DFT results

When the reaction Si-C + NH3 → Si-NH2 + H-C of one molecule with one Si-C bond in Si42C10O64 model of amorphous silicon oxycarbide containing 9 at.% carbon and no hydrogen (at the bond with the most stable TS found) is calculated with r²SCAN+rVV10 (remark: barely checked against measurements; the glass is a bond-switching model; probably about 0.2 eV too low, to judge by coupled cluster on molecules), the activation energy relative to the molecule's lowest-energy state next to the bond is 0.97 eV.

When gaseous Se(NH2)(OiPr) (name: amido(isopropoxo)selenium) is calculated with ωB97X-D3(BJ), the ZPE is 3.420 eV.

We ran HSE06 on r²SCAN geometries on the (111) CTB in zinc(II) sulfide [F-43m] (rotational twin, under 2% in-plane biaxial compression, one boundary per 34 Å) (remark: not checked against measurements; a shift away from the gap comes only from the repetition) and found that its calculated bandgap narrowing is -0.002 eV, its VBM shift relative to the perfect crystal is 0.003 eV and its CBM shift relative to the perfect crystal is 0.005 eV.

When a pair made of a C atom occupying a N lattice site and a C atom occupying a N lattice site (C_{N}–C_{N}) in beta-trisilicon tetranitride [P6_3/m] (charge 0, on the N site with 3 Si at 1.73 Å, atom: Si with 3 N at 1.72 to 1.74 Å and 1 C at 1.88 Å, 1.9 Å from the defect) is calculated with r2SCAN, the ground-state Bader charge of Si is 3.00 e and the shift in the QTAIM atomic charge of Si from its value in the defect-free crystal is -0.08 e.

When single W atom on freestanding monolayer 1H-MoTe2 with a V_Mo defect is calculated with RPBE on r²SCAN+rVV10 geometries (remark: the same calculation in r2SCAN+rVV10 missed its lab check), the E_ads at the most favorable site, referenced to the isolated atom, positive for binding is 10.82 eV, the energy of the transition state for crossing the sheet, with the free atom as zero is -3.28 eV, the energy change from an adatom on the pristine sheet to the most stable site is -9.76 eV and the energy relative to an adatom on the pristine sheet at the transition state for passing through is -2.22 eV.

We ran HSE06-D3(BJ)//r²SCAN+rVV10 with a CCSD(T) cluster correction on the etch step H(g) → H (on the site's own Si), with the surface's Si-Si (the named bond) parted, which frees SiH2(OH)2 (the first reaction of H• near the Si-Si back bond of (*Si)SiH(OH)2) on Si(111) capped by a monolayer of H, one on each topmost Si (cell area 1.15 nm²) (remark: this method missed its lab check on barriers; another bond may react more easily; semilocal DFT tends to lower or remove radicals' barriers) and found that its forward activation barrier starting from the adsorbed reactant is 0.24 eV, its energy of the transition state relative to the isolated reactants is 0.35 eV and its largest cumulative energy rise between any state and a later one on the reaction pathway is 0.35 eV.

We ran HSE06 ΔSCF on r²SCAN+rVV10 geometries on a surface Ga atom (bonded to 3 As, and to O of the adsorbate; 0.5 Å below the adsorbate-free surface's top heavy atom; one of 2 alike) beside the adsorbed product of the step MoO2Cl2 → MoO2Cl* + Cl* on bare GaAs(110) (coverage 0.74 per nm²) (remark: its lab check passed, but had no case like this; the product may have lower forms) and found that its Ga 2p3/2 binding energy shift relative to the substrate peak is 0.09 eV.

We ran PBEsol ΔSCF on r²SCAN+rVV10 geometries on a Si atom (in Cl4Si2; bonded to 2 Cl and Si, and to 2 Ru of the surface) of reacted Si2Cl6 (split into Cl4Si2 (on O and Ru) and 2 × Cl (on Ru)) on Ru(0001) slab with an ordered (2×2) overlayer of O adatoms in threefold hcp positions (¼ monolayer) (surface coverage 0.99 nm⁻²) (remark: its lab check passed, but had no case like this; other products may be lower) and found that its EB(Si 2p3/2) (EF = 0, calibrated to one experimental line) is 100.65 eV.

We ran r²SCAN-D4//PBE0-D3(BJ) on the gas-phase reaction [HfMe4]2 → 2 HfMe4 (remark: not checked against measurements) and found that its dissociation enthalpy at 298 K is 31.6 kJ/mol.

We ran HSE06 on a Pd atom occupying an In lattice site (Pd_{In}) in bixbyite indium sesquioxide (energetically preferred configuration in each charge state) (remark: not checked against measurements) and found that its ΔEf (q = +1, EF = E_VBM) at a hydrostatic volume change ΔV/V0 = -1.5% is -108 meV, its ΔEf (q = +1, EF = E_VBM) at a hydrostatic volume change ΔV/V0 = +1.5% is 103 meV, its formation energy shift for q = +1 at EF = EV under -2% in-plane biaxial strain on (001), energetically preferred orientation is -112 meV, its formation energy shift for q = +1 at EF = EV under +2% in-plane biaxial strain on (001), energetically preferred orientation is 172 meV, its ΔE_form (-1% strain, uniaxial stress ∥ [110], q = +1, EF at VBM, most stable orientation) is -27 meV and its ΔE_form (+1% strain, uniaxial stress ∥ [110], q = +1, EF at VBM, most stable orientation) is 18 meV.

We ran transition-state theory on rev-vdW-DF2//r²SCAN+rVV10 (no better than guessing on published processes) on the initial uptake of tricarbonyl(trimethylenemethane)ruthenium after the inhibitor (dimethylamino)trimethylsilane (100 Pa; a layer with a one-molecule gap in each cell wherever it stays) on pristine Ru(0001) compared to β-Si3N4(0001) bearing OH (6.0 nm⁻²) and NH (6.0 nm⁻²) (10 Pa precursor partial pressure) (remark: this method missed its lab check on sticking probabilities; first steps on ideal surfaces, not a film's selectivity; the slab has a lower form; this approach missed its lab check on selectivity; uptake on Ru(0001) may be too high; uptake on hydroxylated Si3N4 is rough) and found that its lg of the uptake rate on Ru(0001) relative to that on hydroxylated Si3N4, at 150 °C is 14.8.

When the aqueous hydrolysis of the germanium model compound GeH(GeH3)2-GeH3 at the Ge-Ge bond (+3 explicit H2O, pure H2O, direct, no adduct, not the lowest path found) is calculated with LC-ωPBE-D3(BJ)/SMD//B3LYP-D4 (remark: this method missed its lab check; rough, as a constrained structure stands in for a saddle; ωB97M-V's barriers for Ge and SiGe are far above those from measured etch rates), the activation free energy at 25 °C (largest rise from the reactants or any earlier minimum) is 196.4 kJ/mol.